Relaxed structures from a DFT study of these cases:
- solid FeMn2(CO)14; molecular crystal
- gaseous FeMn2(CO)14

They can include metastable forms, forms that only their symmetry keeps from distorting, and reference structures, such as a clean host or a free molecule. Many lattices were held, and may come from another functional.

The crystal (FeMn2(CO)14), relaxed in rev-vdW-DF2 with the lattice free:
{"group": "C2/m", "cell": {"a": 11.705, "b": 14.315, "c": 11.483, "beta": 97.51}, "sites": [["C", "4g", 0, 0.1256, 0], ["C", "4h", 0, 0.1797, 0.5], ["C", "4i", 0.0584, 0, 0.1529], ["C", "4i", 0.0873, 0.5, 0.6401], ["C", "4i", 0.1296, 0.5, 0.4324], ["C", "4i", 0.1337, 0.5, 0.1065], ["C", "8j", 0.0421, 0.3097, 0.3509], ["C", "8j", 0.1515, 0.3166, 0.564], ["C", "8j", 0.1712, 0.0903, 0.8247], ["C", "8j", 0.2444, 0.4058, 0.9582], ["Fe", "2a", 0, 0, 0], ["Fe", "2d", 0, 0.5, 0.5], ["Mn", "4h", 0, 0.3051, 0.5], ["Mn", "4i", 0.2235, 0, 0.9325], ["O", "4g", 0, 0.2066, 0], ["O", "4h", 0, 0.0988, 0.5], ["O", "4i", 0.0408, 0.5, 0.132], ["O", "4i", 0.0947, 0, 0.2517], ["O", "4i", 0.1472, 0.5, 0.7288], ["O", "4i", 0.2145, 0.5, 0.3903], ["O", "8j", 0.0685, 0.3099, 0.2572], ["O", "8j", 0.1406, 0.1474, 0.7561], ["O", "8j", 0.2228, 0.3435, 0.8948], ["O", "8j", 0.2472, 0.3233, 0.6047]]}

A free molecule (14 C, 1 Fe, 2 Mn and 14 O atoms), relaxed in rev-vdW-DF2:
31
pbc="F F F"
O -3.83 -0.396 -1.046
O -2.421 2.981 1.08
O -3.484 3.406 -3.102
O -0.762 0.13 -3.914
O 0.647 3.508 -1.788
O 3.83 0.396 1.046
O 2.421 -2.981 -1.08
O 3.484 -3.406 3.102
O 0.762 -0.13 3.914
O -0.647 -3.508 1.788
O -2.141 -0.367 2.002
O 2.141 0.367 -2.002
O 0.983 2.357 1.484
O -0.983 -2.357 -1.484
C -2.998 0.39 -1.218
C -2.133 2.462 0.086
C -2.784 2.721 -2.479
C -1.115 0.713 -2.978
C -0.251 2.785 -1.674
C 2.998 -0.39 1.218
C 2.133 -2.462 -0.086
C 2.784 -2.721 2.479
C 1.115 -0.713 2.978
C 0.251 -2.785 1.674
C -1.301 -0.223 1.216
C 1.301 0.223 -1.216
C 0.597 1.433 0.902
C -0.597 -1.433 -0.902
Mn -1.702 1.663 -1.515
Mn 1.702 -1.663 1.515
Fe 0 0 0
